Calculated properties

When Nb₂SSeTe₂ (P3m1, trigonal) (P3m1 chemical order, 27% hetero-pairs) is calculated with HSE06+D3(BJ) (remark: doubtful: it includes the strain energy of another functional's geometry), the relative energy taking the P3m1 atomic ordering with 8% unlike-species pairs as zero is 4.306 meV atom⁻¹.